DFT results

According to rev-vdW-DF2//r²SCAN+rVV10, the reaction O-H* + MoCl5 → O-MoCl4* + HCl at a full inhibitor layer of acetic acid (bound by AcOH + OH* → C2H3O2* + H2O; 5.4 per nm²), less one molecule per cell, on amorphous Al2O3 with 7.2 OH per nm² (1.11 nm² cell) (remark: not checked against measurements; a surface atom is drawn up, over an unknown barrier; one patch of a glass that a learned potential made; the reference layer relaxed to a lower form; the slab has a lower form; the top may be a constrained point on the way into the layer) has a saddle-point energy relative to the isolated reactants of 1.41 eV and a shift of the transition-state energy by the inhibitor, inhibited less uninhibited surface, each at its best site of 2.42 eV.
At the rev-vdW-DF2//r²SCAN+rVV10 level, the reaction [C5H13O2Si]* + Ru(tmm)(CO)3 → [C5H13O2Si]Ru(tmm)(CO)2* + CO (Ru(tmm)(CO)3 = tricarbonyl(trimethylenemethane)ruthenium) at a full inhibitor layer of trimethoxy(propyl)silane (bound by Si(nPr)(OMe)3 + H* → SiC5H13O2* + CH4O; 2.3 per nm²) on hydroxylated m-ZrO2(-111), bridging OH coverage 4.5 nm⁻² (1.33 nm² cell) (remark: not checked against measurements; from a constrained structure, not a true saddle) shows a saddle-point energy relative to the isolated reactants of 4.32 eV and an activation energy from the adsorbed state of 4.71 eV.
According to HSE06-D3(BJ)//r²SCAN+rVV10, the reaction O-H* + Ru(tmm)(CO)3 → O-Ru(CO)3(tmm·H)* (Ru(tmm)(CO)3 = tricarbonyl(trimethylenemethane)ruthenium) at a full inhibitor layer of trimethoxy(phenyl)silane (bound by SiPh(OMe)3 + H* → SiC8H11O2* + CH4O; 2.1 per nm²), less one molecule per cell, on a-SiO2 slab with 4.1 surface OH per nm² (1.45 nm² cell) (remark: not checked against measurements; from a constrained structure, not a true saddle; one patch of a glass that a learned potential made; the reference layer relaxed to a lower form; the slab has a lower form) has a saddle-point energy relative to the isolated reactants of 0.90 eV, an activation energy from the adsorbed state of 1.73 eV and a shift of the transition-state energy by the inhibitor, inhibited less uninhibited surface, each at its best site of 0.78 eV.
According to optB88-vdW//r²SCAN+rVV10, the reaction Ru(EtCp)2 → C14H17Ru* + H* (by C-H scission; Ru(EtCp)2 = bis(ethylcyclopentadienyl)ruthenium) at a full inhibitor layer of methanethiol (bound by MeSH → CH3S* + ½ H2; 6.3 per nm²), less one molecule per cell, on bare Ru(0001) (1.57 nm² cell) (remark: not checked against measurements) has a saddle-point energy relative to the isolated reactants of 0.49 eV, an activation energy from the adsorbed state of 1.42 eV, a shift of the transition-state energy by the inhibitor, inhibited less uninhibited surface, each at its best site of 2.17 eV and an energy of the adsorbed products relative to the separated reactants of -0.06 eV.
At the rev-vdW-DF2//r²SCAN+rVV10 level, the reaction [C6H4N3]* + Ru(EtCp)2 → EtCp* + [C6H4N3]Ru(EtCp)* (Ru(EtCp)2 = bis(ethylcyclopentadienyl)ruthenium) at a full inhibitor layer of benzotriazole (bound by benzotriazole → C6H4N3* + ½ H2; 4.7 per nm²) on bare Cu(111) (1.48 nm² cell) (remark: not checked against measurements; a surface atom is drawn up, over an unknown barrier; from a constrained structure, not a true saddle) shows a saddle-point energy relative to the isolated reactants of 5.92 eV and an activation energy from the adsorbed state of 6.45 eV.
According to r²SCAN+rVV10, the reaction [C4H9S]* + Ru(C6H6)(chd) → [C4H9S]Ru(C6H6)* + chd (Ru(C6H6)(chd) = (benzene)(1,3-cyclohexadiene)ruthenium) at a full inhibitor layer of butanethiol (bound by BuSH → C4H9S* + ½ H2; 5.6 per nm²), less one molecule per cell, on bare TiN(100) (1.78 nm² cell) (remark: not checked against measurements; a higher saddle may lie on the way; from a constrained structure, not a true saddle; the reference layer relaxed to a lower form) has a saddle-point energy relative to the isolated reactants of 3.43 eV and an activation energy from the adsorbed state of 4.05 eV.
At the rev-vdW-DF2//r²SCAN+rVV10 level, the reaction C11H19O2* + H2 → Hthd + H* at a full inhibitor layer of 2,2,6,6-tetramethyl-3,5-heptanedione (enol) (bound by Hthd + NH2* → C11H19O2* + NH3; 1.7 per nm²) on amorphous Si3N4 surface with 4.3 NH2 nm⁻² and 4.3 NH nm⁻² (1.16 nm² cell) (remark: r2SCAN+rVV10 missed its lab check on layers' densities and losses; crowded by its periodic images; its edge-sharing tetrahedra may be unusually reactive; one patch of a glass that a learned potential made; the slab has a lower form) shows a saddle-point energy relative to the isolated reactants of 1.79 eV and a largest local barrier along the path, from an on-path minimum of 1.66 eV.
At the rev-vdW-DF2//r²SCAN+rVV10 level, the reaction MoO2(acac)2 → MoO(acac)2* + O* (MoO2(acac)2 = bis(acetylacetonato)dioxomolybdenum) at a full inhibitor layer of bis(dimethylamino)dimethylsilane (bound by SiMe2(NMe2)2 → SiC6H17N2* + ½ H2; 2.0 per nm²) on clean Mo(110) (1.54 nm² cell) (remark: not checked against measurements; from a constrained structure, not a true saddle; the inhibitors move aside, over an unknown barrier; the top may be a constrained point on the way into the layer) shows a saddle-point energy relative to the isolated reactants of 0.34 eV and a shift of the transition-state energy by the inhibitor, inhibited less uninhibited surface, each at its best site of 6.04 eV.
At the r²SCAN+rVV10 level, the reaction Si-Si + H2O → Si-OH + H-Si of one molecule with one Si-Si bond in hydrogenated amorphous SiC with 42 atomic percent hydrogen (simulated as Si40C44H60) (at one 2.4 Å bond picked as typical, with the attacked Si bonded to 1 H, 1 C and 2 Si, and the leaving Si to 3 C and 1 Si at angles of 89°, 111° and 119° to the bond) (remark: barely checked against measurements; the glass is a bond-switching model; probably about 0.2 eV too low, to judge by coupled cluster on molecules) shows a transition-state energy relative to the gas-phase molecule and pristine glass of 2.71 eV and a barrier height from the molecule's lowest-energy configuration adjacent to the bond of 3.23 eV.
At the rev-vdW-DF2//r²SCAN+rVV10 level, the reaction [C4H9S]* + Hf(NMe2)4 → NMe2* + [C4H9S]Hf(NMe2)3 (Hf(NMe2)4 = tetrakis(dimethylamido)hafnium) at a full inhibitor layer of butanethiol (bound by BuSH → C4H9S* + ½ H2; 5.4 per nm²) on clean Pt(111) (1.67 nm² cell) (remark: not checked against measurements; a surface atom is drawn up, over an unknown barrier; an inhibitor lifts off the surface, over an unknown barrier; from a constrained structure, not a true saddle) shows a saddle-point energy relative to the isolated reactants of 3.24 eV and an activation energy from the adsorbed state of 3.76 eV.
According to r²SCAN+rVV10, the reaction [C2H3O2]* + Hf(OiPr)4 → OiPr* + [C2H3O2]Hf(OiPr)3* (Hf(OiPr)4 = tetraisopropoxohafnium) at a full inhibitor layer of acetic acid (bound by AcOH → C2H3O2* + ½ H2; 7.4 per nm²) on bare W(110) (1.48 nm² cell) (remark: not checked against measurements; from a constrained structure, not a true saddle) has a saddle-point energy relative to the isolated reactants of 6.32 eV and an activation energy from the adsorbed state of 7.22 eV.
At the r²SCAN+rVV10 level, the reaction O-H* + HfCp(NMe2)3 → O-Hf(C5H5)(NMe2)2* + HNMe2 (HfCp(NMe2)3 = (cyclopentadienyl)tris(dimethylamido)hafnium) at a full inhibitor layer of methanethiol (bound by MeSH + OH* → CH3S* + H2O; 3.3 per nm²), less one molecule per cell, on amorphous HfO2 with 6.7 OH per nm² (1.19 nm² cell) (remark: not checked against measurements; one patch of a glass that a learned potential made) shows a saddle-point energy relative to the isolated reactants of -0.90 eV, an activation energy from the adsorbed state of 0.34 eV, a shift of the transition-state energy by the inhibitor, inhibited less uninhibited surface, each at its best site of 0.83 eV and a reaction energy from the separated reactants to the separated products of -1.12 eV.
At the rev-vdW-DF2 on r²SCAN+rVV10 geometries level, the reaction Si-H + CH3OH → Si-OCH3 + H2 of one molecule with one Si-H bond in SiN:H (amorphous, H content 20 at.%, model Si44N62H26) (at one 1.48 Å bond picked for a low transition state, with the attacked Si bonded to 1 H and 3 N, and the leaving H to 1 Si) (remark: barely checked against measurements; the glass is a bond-switching model; probably about 0.2 eV too low, to judge by coupled cluster on molecules) shows a transition-state energy relative to the gas-phase molecule and pristine glass of 0.68 eV and a barrier height from the molecule's lowest-energy configuration adjacent to the bond of 1.53 eV.